First-principles data

With DFT-r2SCAN, we obtain for Cd1 In1 La1 Se2 Te1 in Pm a hole effective mass (harmonic mean over directions) of 0.654 m_0.